Task: estimate the r2SCAN+D3(BJ) result for the (111) face of La<sub>6</sub>CSb<sub>2</sub> (space group Fm-3m) (film thickness 5.8 Å).
Answer: density of states within about 0.2 eV of the Fermi level 1.640 states/eV per atom

Task: estimate the HSE result for the (11-20) face of HgMnTe<sub>2</sub> (space group R-3m) (film thickness 7.6 Å).
Answer: theoretical band gap 0.0 eV

Task: estimate the HSEsol result for Sr8S2Te5Se (space group Immm).
Answer: theoretical band gap 2.5 eV

Task: estimate the mBEEF result for NbCoSi (space group P-62m).
Answer: density of states within about 0.4 eV of the Fermi level 0.775 states/eV per atom

Q: What does HSE give for a sheet of ScTl5S4 (space group C2/m) (2 layers) (remark: doubtful: the cells may differ in a second way, such as a distortion that only some of them made, so their differences needn't come from the stated change)?
A: The hole mass (harmonic mean over directions) is 0.344 m_e.

Q: What does GGA-PBEsol give for Ga<sub>2</sub>Co<sub>8</sub>V<sub>5</sub>Mn (space group Amm2) (remark: doubtful: it relaxed to a cell whose proportions differ from the given one's by over 8%)?
A: The energy of formation is -0.2 eV/atom.

Task: estimate the PET-OMat-S (machine-learned potential) result for Ti<sub>2</sub>CoSi<sub>2</sub> (space group P4/mbm).
Answer: shear modulus (Hill average) 103.4 GPa, Young's modulus (Hill average) 256.1 GPa, elastic constant C11 275.4 GPa, elastic constant C12 123.3 GPa, elastic constant C13 108.3 GPa and elastic constant C33 243.6 GPa

Task: estimate the HSE result for AgCuGa2TeSe3 (space group P1).
Answer: elastic Debye temperature 234.6 K

Q: What does GGA-PBEsol give for the neutral point defect H<sub>i</sub> in sodium yttrium oxide (space group C2/c) (supercell size: 32 atoms, reference: pure elements)?
A: The defect formation energy is 2.4 eV.

Task: estimate the PET-OMat-S (machine-learned potential) result for Au<sub>2</sub>MnMg (space group Fm-3m).
Answer: energy of formation -0.3 eV/atom

Task: estimate the HSE06+D3(BJ) result for tantalum(IV) sulfide (space group R-3m).
Answer: density of states within about 0.4 eV of the Fermi level 0.383 states/eV per atom

Task: estimate the GGA-PBEsol result for Ga<sub>3</sub>Sr<sub>2</sub> (space group Fdd2).
Answer: elastic Debye temperature 243.2 K

Q: What does GGA-PBEsol give for Sc2Ni3Si (space group P63/mmc)?
A: The elastic constant C33 is 304.1 GPa, the elastic constant C44 is 59.84 GPa, the Poisson's ratio (Hill average) is 0.274, the longitudinal speed of sound in a polycrystal is 6.662 km/s, the transverse speed of sound in a polycrystal is 3.717 km/s and the elastic Debye temperature is 518.6 K.

Q: What does GGA-PBEsol give for the (010) face of Bi<sub>3</sub>SbSe<sub>6</sub> (space group P2<sub>1</sub>/m) (film thickness 4.1 Å)?
A: The ionization energy is 5.2 eV.

Q: What does PBEsol+U give for the neutral point defect Cu<sub>i</sub> in MnLaSbO<sub>6</sub> (space group P312) (supercell of 27 atoms)?
A: The net spin moment of the cell is 10 μB and the largest spin moment on one atom is 2.877 μB.

Task: estimate the r²SCAN result for Ir<sub>4</sub>FeIn<sub>3</sub>O<sub>14</sub> (space group R-3m).
Answer: theoretical band gap 0.0 eV

Q: What does N12 give for the neutral point defect V<sub>Te</sub> (next to 2 La and 4 Sr) in La<sub>4</sub>SrTe<sub>5</sub> (space group I4/mmm) (supercell size: 30 atoms, reference: pure elements) (remark: doubtful: it includes the strain energy of another functional's geometry)?
A: The defect formation energy is 3.7 eV.

Task: estimate the r2SCAN+rVV10 result for the neutral point defect V<sub>Pd</sub> (12-fold site) in Pd<sub>6</sub>Sb<sub>2</sub>P (space group P31m) (supercell of 27 atoms).
Answer: density of states within about 0.4 eV of the Fermi level 0.503 states/eV per atom

Q: What does GGA-PBEsol give for the point defect S<sub>Cl</sub> in VCsCl<sub>6</sub> (space group F-43m) (1-in-24 replacement)?
A: The theoretical widest gap near the Fermi level is 0.417 eV and the theoretical gap between filled and empty levels is 0.000 eV.

Q: What does PBEsol+SOC give for IrRuMnGe (space group F-43m)?
A: The theoretical band gap is 0.0 eV.

Task: estimate the r²SCAN result for the (001) face of Zn<sub>3</sub>CuPt (space group C2/c) (film thickness 4.3 Å).
Answer: work function 4.6 eV

Q: What does LDA give for a neutral Cl interstitial in MgH6Cu3O6Cl2 (space group P-3m1) (36-atom cell, from the pure elements) (remark: doubtful: it includes the strain energy of another functional's geometry)?
A: The defect formation energy is -1.8 eV.

Q: What does GGA-PBEsol give for the (001) face of MoNaF<sub>6</sub> (space group Fm-3m) (film thickness 4.2 Å)?
A: The ionization energy is 5.2 eV.

Task: estimate the HSE result for the neutral point defect In<sub>Ga</sub> (site 6 of 6) in AlGa<sub>6</sub>InSb<sub>8</sub> (space group P1) (supercell size: 32 atoms, reference: pure elements) (remark: doubtful: it includes the strain energy of another functional's geometry).
Answer: defect formation energy 0.1 eV

Task: estimate the GGA-PBEsol result for the (010) face of BiSn<sub>2</sub>Au<sub>3</sub> (space group P2<sub>1</sub>/m) (film thickness 8.4 Å).
Answer: work function 4.2 eV

Q: What does GGA-PBEsol give for the point defect Mn<sub>Pb</sub> in lead diselenide (space group I4/mcm) (1-in-8 replacement)?
A: The substitution energy is 0.9 eV.

Task: estimate the LDA result for the point defect Cl<sub>S</sub> in BiSc<sub>2</sub>S (space group R-3m) (1-in-7 replacement) (remark: doubtful: it includes the strain energy of another functional's geometry).
Answer: substitution energy 1.2 eV

Q: What does GGA-PBEsol give for the point defect Ge<sub>P</sub> in H<sub>2</sub>MnPCO<sub>6</sub> (space group C2/m) (1-in-4 replacement)?
A: The net spin moment of the cell is 19 μB and the largest spin moment on one atom is 4.171 μB.

Task: estimate the LDA result for the neutral point defect Pt<sub>i</sub> in In<sub>3</sub>AgAuPtY<sub>3</sub> (space group P3) (supercell of 27 atoms).
Answer: density of states within about 0.4 eV of the Fermi level 0.430 states/eV per atom

Q: What does GGA-PBEsol give for the (11-20) face of AlZr<sub>2</sub>C (space group R-3m) (film thickness 9.9 Å)?
A: The work function is 3.1 eV.

Task: estimate the HSE12s result for SnIn<sub>7</sub>Rh<sub>2</sub>Ca<sub>2</sub> (space group Pmm2) (intermediate pair) (remark: doubtful: it includes the strain energy of another functional's geometry).
Answer: interaction energy of the pair (negative for attraction) 0.168 eV

Q: What does LDA give for the neutral point defect V<sub>S</sub> in Y<sub>3</sub>AsS<sub>2</sub> (space group Immm) (supercell of 30 atoms)?
A: The density of states within about 0.4 eV of the Fermi level is 0.393 states/eV per atom.